Calculated properties

According to r²SCAN with spin–orbit coupling, IKO6Sn (#149) has a band gap Eg including spin-orbit coupling (r2SCAN) of 3.10 eV.

At the r²SCAN with spin–orbit coupling level, GeRuTe (P21/c) shows a band gap Eg including spin-orbit coupling (r2SCAN) of 0.40 eV.

At the r²SCAN with spin–orbit coupling level, C3H8CaNO7P (P21) shows a band gap Eg including spin-orbit coupling (r2SCAN) of 5.41 eV.

According to r²SCAN with spin–orbit coupling, KLiCdS2 (P3m1) has a band gap Eg including spin-orbit coupling (r2SCAN) of 2.11 eV.

According to r²SCAN with spin–orbit coupling, Ag2F6Pt (#136) has a band gap Eg including spin-orbit coupling (r2SCAN) of 1.95 eV.

At the r²SCAN with spin–orbit coupling level, C19H15N3 (#2) shows a band gap Eg including spin-orbit coupling (r2SCAN) of 3.02 eV.

According to r²SCAN with spin–orbit coupling, ordered W0.75Mo0.25Se2 (#187) has a band gap Eg including spin-orbit coupling (r2SCAN) of 0.99 eV.

At the r²SCAN with spin–orbit coupling level, Sr2LaGa11O20 (Cm) shows a band gap Eg including spin-orbit coupling (r2SCAN) of 3.46 eV.

At the r²SCAN with spin–orbit coupling level, K2O2Se2U (#12) shows a band gap Eg including spin-orbit coupling (r2SCAN) of 1.06 eV.

At the r²SCAN with spin–orbit coupling level, ordered K1.5Na0.5S (#72) shows a band gap Eg including spin-orbit coupling (r2SCAN) of 2.90 eV.

At the r²SCAN with spin–orbit coupling level, OsSe2 (#12) shows a band gap Eg including spin-orbit coupling (r2SCAN) of 0.56 eV.

At the r²SCAN with spin–orbit coupling level, C6H10NO5P (P-1) shows a band gap Eg including spin-orbit coupling (r2SCAN) of 3.80 eV.